crystal, space group, functional, remark, bare electronic contribution to r51 [pm/V], bare electronic contribution to r13 [pm/V], bare electronic contribution to r42 [pm/V], bare electronic contribution to r23 [pm/V], bare electronic contribution to r33 [pm/V]
ScNbPt2Sn2, "Pmn2_1, orthorhombic", r2SCAN, signs depend on the cell's orientation, 0.20, 0.20, 0.24, 0.24, 0.30